GeSi$_{2}$N$_{4}$ (space group Pm)
functional: GGA-PBEsol
hole mass (harmonic mean over directions): 1.147 m_e

CaPbTi$_{2}$O$_{6}$ (space group P4mm), at 10 gigapascals
functional: GGA-PBE
remark: doubtful
hole mass (harmonic mean over directions): 0.855 m_e

Li2TiSiO5 (space group P4/nmm), -0.75% biaxial strain in the (001) plane
functional: GGA-PBEsol
hole mass (harmonic mean over directions): 1.511 m_e
energy relative to the unstrained cell: 0.835 meV/atom
mean in-plane stress, positive in tension: -1.605 GPa

In$_{2}$GaAlO$_{6}$ (space group P$\bar{6}$m2)
functional: GGA-PBEsol
remark: doubtful
hole mass (harmonic mean over directions): 1.780 m_e

h-BN (space group P63/mmc), +2.25% shear strain between [11-20] and [1-100]
functional: GGA-PBE
remark: doubtful
hole mass (harmonic mean over directions): 0.954 m_e

SnSi$_{5}$ (space group P3m1)
functional: r²SCAN
remark: doubtful: the gap is so narrow that the bands may be inverted
hole mass (harmonic mean over directions): 0.193 m_e

Al$_{2}$Se$_{3}$ (space group R3)
functional: LDA
hole mass (harmonic mean over directions): 1.123 m_e

SnSiC2 (space group P-4m2), on the lattice of GeSiC2
functional: r2SCAN+rVV10
hole mass (harmonic mean over directions): 0.412 m_e

HfGeSi2O8 (space group P3m1)
functional: r2SCAN+rVV10
hole mass (harmonic mean over directions): 1.979 m_e

W$_{3}$MoSe$_{8}$ (space group Imm2), under biaxial strain of -1% in the (001) plane
functional: PBE+D3(BJ)
hole mass (harmonic mean over directions): 0.836 m_e
energy relative to the unstrained cell: 1.919 meV/atom
mean in-plane stress, positive in tension: -1.498 GPa

MoCrO$_{6}$ (space group Amm2), +3.6% biaxial strain in (001), no Poisson relaxation
functional: r²SCAN
hole mass (harmonic mean over directions): 1.670 m_e

O2SSeSr2 (space group No. 9)
functional: r²SCAN
hole mass (harmonic mean over directions): 1.381 m_e

CuAu-ordered GaAlAs$_{2}$ (space group P$\bar{4}$m2), uniaxial [100] strain of +1.5%
functional: LDA
hole mass (harmonic mean over directions): 0.153 m_e
energy relative to the unstrained cell: 1.744 meV/atom
uniaxial stress, positive in tension: 1.665 GPa

KH2PO3Te (space group Cm), +1.2% uniaxial strain along [010]
functional: r²SCAN
remark: doubtful
hole mass (harmonic mean over directions): 1.643 m_e

InGaS2Te (space group Imm2)
functional: LDA
remark: doubtful
hole mass (harmonic mean over directions): 1.785 m_e

In$_{3}$Ga$_{2}$Al$_{3}$N$_{8}$ (space group Pm)
functional: SCAN
hole mass (harmonic mean over directions): 0.518 m_e

K$_{6}$ZnS$_{4}$ (space group P6$_{3}$mc), uniaxial [11$\bar{2}$0] strain of -0.75%
functional: LDA
remark: doubtful
hole mass (harmonic mean over directions): 1.288 m_e

AlGa$_{3}$O$_{6}$ (space group R3)
functional: GGA-PBE
hole mass (harmonic mean over directions): 1.540 m_e

Pb$_{2}$TiSnO$_{6}$ (space group Pmm2), shear strain of +1.12% between the [100] and [001] directions
functional: GGA-PBEsol
hole mass (harmonic mean over directions): 0.564 m_e
energy relative to the unstrained cell: -0.553 meV/atom
shear stress: -0.176 GPa

InGa$_{2}$P$_{2}$As (space group P3m1)
functional: r2SCAN+D3(BJ)
hole mass (harmonic mean over directions): 0.179 m_e

Mg$_{2}$CdZnS$_{4}$ (space group Pm)
functional: r²SCAN
hole mass (harmonic mean over directions): 0.612 m_e

In$_{2}$GaAlN$_{4}$ (space group Pm)
functional: GGA-PBE
hole mass (harmonic mean over directions): 0.263 m_e

calomel (HgCl), under biaxial strain of -2% in the (100) plane
functional: rev-vdW-DF2
remark: doubtful
hole mass (harmonic mean over directions): 1.037 m_e

KCoO2 (space group Cmme), +3% biaxial strain in the (001) plane
functional: LDA
remark: doubtful
hole mass (harmonic mean over directions): 9.210 m_e

AuScHf$_{2}$O$_{6}$ (space group Pmm2)
functional: GGA-PBEsol
hole mass (harmonic mean over directions): 1.862 m_e

Mg$_{7}$PbSe$_{6}$Te$_{2}$ (space group Amm2)
functional: LDA
hole mass (harmonic mean over directions): 1.806 m_e

perovskite KZnF$_{3}$ (space group Pm$\bar{3}$m)
functional: PBE+D3
remark: doubtful
hole mass (harmonic mean over directions): 1.123 m_e

VBr$_{2}$ (space group P$\bar{3}$m1), fixed VI$_{2}$ cell
functional: PBE+D3(BJ)
remark: doubtful
hole mass (harmonic mean over directions): 3.685 m_e

InBN$_{2}$ (space group R3m)
functional: RPBE
hole mass (harmonic mean over directions): 0.336 m_e

Sc$_{5}$InN$_{6}$ (space group Cmmm)
functional: optB88-vdW
remark: doubtful
hole mass (harmonic mean over directions): 0.516 m_e

NaSb (space group P21/c), -1.5% uniaxial strain along [100]
functional: GGA-PBE
hole mass (harmonic mean over directions): 0.607 m_e
energy relative to the unstrained cell: 0.446 meV/atom
uniaxial stress, positive in tension: -0.237 GPa

Y$_{5}$Al$_{2}$N$_{7}$ (space group R$\bar{3}$m)
functional: RPBE
remark: doubtful: the gap is so narrow that the bands may be inverted
hole mass (harmonic mean over directions): 0.441 m_e